{"formula": "Hf5Pt2N4", "sg": "R-3m", "xc": "DFT (r2SCAN)", "volume per atom [Å3/atom]": 13}
{"formula": "Sc4Zr3Ta4C8", "sg": "C2/m", "xc": "DFT (r2SCAN)", "crystallographic density D_x [g/cc]": 7.39, "decomposition energy (negative if stable) [meV atom⁻¹]": 106, "cohesive energy [eV per atom]": 7.33, "N(E_F) [per eV per atom]": 0.36}